First-principles data

Si (001) (2×1 phase, H-capped elsewhere), band of the bend of SiH bonded to Cl and two Si (the higher in wavenumber of 2 such; one mode per cell) at the reacting site before the step Cl* + H* → HCl(g) (with one atom from each of two neighbouring top atoms that aren't dimerised (SiH-Cl and SiH-H); each site atom also has an outer H), 2.4 nm² cell | DFT-PBEsol | harmonic frequency 715 cm-1
a-SiO₂ surface at a coverage of 4.1 OH/nm², band of the Si-O stretch of OH bonded to Hf and Si (mixed with the bend of OH bonded to Si; one mode per cell) at the reacting site after the step O-H* + HfCl4 → O-HfCl3* + HCl, 1.5 nm² cell | rev-vdW-DF2 (remark: such values missed their lab check in r2SCAN+rVV10; one small patch, and a learned potential made the glass; the product may have lower forms) | harmonic frequency 821 cm-1
(0001) surface of β-Si₃N₄ bearing 6.0 NH₂ and 6.0 NH per square nanometer, band of the rock of NH2 bonded to Si (5 modes per cell) at the reacting site before the step N-H* + Hf(NMe2)4 → N-Hf(NMe2)3* + HNMe2, 1.5 nm² cell | rev-vdW-DF2 (remark: such values missed their lab check in r2SCAN+rVV10) | intensity-weighted harmonic frequency ΣI_iω_i/ΣI_i 856 cm-1